binary-encounter-Bethe (BEB) theory on Hartree-Fock orbitals with an ωB97M-V threshold predicts that gaseous Te(OiPr)2 (name: diisopropoxotellurium) (remark: not checked against measurements) has an electron energy at the peak of the ionisation cross section of 76 eV.
binary-encounter-Bethe (BEB) theory on G0W0 levels//ωB97X-D3(BJ) predicts that gaseous SbMe2(NEt2) (name: (diethylamido)dimethylantimony) (remark: not checked against measurements) has an electron energy at the peak of the ionisation cross section of 68 eV.
binary-encounter-Bethe (BEB) theory on G0W0 levels//ωB97X-D3(BJ) gives gaseous SnH3(hmds) (name: (bis(trimethylsilyl)amido)trihydridotin) (remark: not checked against measurements) an electron energy at the peak of the ionisation cross section of 67 eV.
binary-encounter-Bethe (BEB) theory on G0W0 levels//ωB97X-D3(BJ) gives gaseous InCl2(NH2) (name: amidodichloroindium) (remark: not checked against measurements) an electron energy at the peak of the ionisation cross section of 74 eV.
binary-encounter-Bethe (BEB) theory on G0W0 levels//ωB97X-D3(BJ) gives gaseous GeOF (name: fluorooxogermanium) (remark: not checked against measurements) an electron energy at the peak of the ionisation cross section of 89 eV.
binary-encounter-Bethe (BEB) theory on G0W0 levels//ωB97X-D3(BJ) predicts that gaseous BBr2I (name: dibromoiodoborane) (remark: not checked against measurements) has an electron energy at the peak of the ionisation cross section of 59 eV.
binary-encounter-Bethe (BEB) theory on G0W0 levels//ωB97X-D3(BJ) gives gaseous SiCpF3 (name: (cyclopentadienyl)trifluorosilane) (remark: not checked against measurements) an electron energy at the peak of the ionisation cross section of 86 eV.
binary-encounter-Bethe (BEB) theory on G0W0 levels//ωB97X-D3(BJ) predicts that gaseous SnMe3I (name: iodotrimethyltin) (remark: not checked against measurements) has an electron energy at the peak of the ionisation cross section of 61 eV.
binary-encounter-Bethe (BEB) theory on Hartree-Fock orbitals with an ωB97M-V threshold gives gaseous TeCl(NHtBu) (name: (tert-butylamido)chlorotellurium) (remark: not checked against measurements) an electron energy at the peak of the ionisation cross section of 70 eV.
binary-encounter-Bethe (BEB) theory on G0W0 levels//ωB97X-D3(BJ) predicts that gaseous SO(OH) (name: hydroxooxosulfur) (remark: not checked against measurements) has an electron energy at the peak of the ionisation cross section of 88 eV.
binary-encounter-Bethe (BEB) theory on G0W0 levels//ωB97X-D3(BJ) gives gaseous SiCl3(OAc) (name: (acetato)trichlorosilane) (remark: not checked against measurements) an electron energy at the peak of the ionisation cross section of 78 eV.
binary-encounter-Bethe (BEB) theory on G0W0 levels//ωB97X-D3(BJ) gives gaseous CHF2CN (name: difluoroacetonitrile) (remark: not checked against measurements) an electron energy at the peak of the ionisation cross section of 102 eV.